At the optB86b-vdW on r2SCAN geometries level, Nb dissolved in orthorhombic dimolybdenum carbide (space group No. 60) (chemical potentials bounded by the elemental phases or spontaneous vacancy formation, competing compounds not considered) (remark: not checked against measurements) shows a Q_int (equilibrium, Mo-rich, from the most stable site) of 7.02 eV and a Q_int (equilibrium, C-rich, from the most stable site) of 7.30 eV.